First-principles data

crystal, symmetry, case, functional, remark, result
ordered Al₀.₅Ga₀.₅P₀.₅As₀.₅, Pmm2, -, vdW-DF2, without LO-TO splitting, top zone-centre optical mode 385 1/cm
ordered TiSi₀.₅Ge₀.₅, P2/m, "-3.6% uniaxial strain along [100], other dimensions held", GGA-PBE, doubtful, mean magnitude of the group velocity on the Fermi surface 3.442 10⁵ m/s
MgSiAs₂O₈, Amm2, -, r²SCAN, -, formation energy -1.84 eV per atom
2H-NbSe2, P63/mmc, -, optB88-vdW, -, density of electronic states g(E) within roughly 0.2 eV on either side of the Fermi level 0.919 states/eV per atom
Ag₃AuCu₂Sn₂, Amm2, at 20 GPa, MACE-MPA-0 (machine-learned potential), -, average volume per atom 15.4 Å³ per atom
AsPN₂F₄, Cm, -, PBE+D3(BJ), doubtful, hole eff. mass (directional harmonic avg.) 3.201 m₀
beta-Mg3As2, P-3m1, -, PET-OMat-S+D3(BJ) (machine-learned potential), -, c44 31.02 GPa; Hill-averaged Poisson ratio 0.297; longitudinal sound velocity v_l (polycrystalline) 5.165 km s⁻¹; polycrystalline shear wave velocity 2.777 km s⁻¹; Debye characteristic temperature from elastic data 337.2 K
ZrNiSi₂, Pmc2₁, +1.5% biaxial strain in the (100) plane, GGA-PBEsol, -, average volume per atom 15.0 Å³ per atom
GeSi₂O₆, C222, "+3% biaxial strain in the (010) plane, other dimensions held", GGA-PBE, -, theoretical E_g 4.20 eV
ZnAl6SnN8, Pm, -4.5% uniaxial strain along [010], HSE06@PBE, -, theoretical E_g 3.36 eV
ordered Al₁.₅Ga₀.₅O₃, Cm, -4.5% biaxial strain in the (010) plane, GGA-PBEsol, -, energy relative to the unstrained structure 52.15 meV/atom; half-trace of the in-plane stress tensor (compression negative) -19.59 GPa
Fe3Co3Ni4, P4mm, +2% uniaxial strain along [001], MEAM (force field), -, energy relative to the unstrained structure 3.039 meV/atom; uniaxial stress (tension positive) 4.315 GPa
beta-titanium, -, -, GFN1-xTB (tight binding), -, E − E_hcp 131.9 meV/atom
Mn2CoNi, P2/m, -1.2% biaxial strain in the (001) plane, MEAM (force field), -, energy relative to the unstrained structure 3.294 meV/atom; half-trace of the in-plane stress tensor (compression negative) -3.906 GPa
Mn₃ZnN, Pm3̄m, "-3% biaxial strain in the (001) plane, other dimensions held", GGA-PBEsol, -, magnetization M 0.71 μ_B/atom
WMoS3O, P1, -, GGA-PBEsol, "doubtful: the cells may differ in a second way, such as a distortion that only some of them made, so their differences needn't come from the stated change", density of electronic states g(E) within roughly 0.4 eV on either side of the Fermi level 0.334 states/eV per atom; E − E(Amm2 ordering) -72.05 meV/atom